Computed values

1. α-tellurium dioxide (#92), Rh substituting for Te (Rh_Te): r2SCAN distance between Rh and its nearest neighbor O in the +4 charge state 1.77 Å, off-center distance of the Rh dopant, charge state +4 0.87 Å, distance between Rh and its nearest neighbor O in the +3 charge state 1.76 Å, off-center distance of the Rh dopant, charge state +3 0.83 Å, distance between Rh and its nearest neighbor O in the +1 charge state 1.78 Å, off-center distance of the Rh dopant, charge state +1 0.34 Å